First-principles data

compound; functional; remark; result
film of Zn(0001) (P6_3/mmc) on MgPd(110) (Pm-3m); r²SCAN+rVV10; -; "work of interfacial separation 1.84 J m⁻²; minimum distance across the interface d_min 2.54 Å; CPD 0.0602 eV"
I41/amd YSi2(001) on Fm-3m CaF2(111); r²SCAN+rVV10; this method failed a lab check: work of separation; work of interfacial separation 0.362 J m⁻²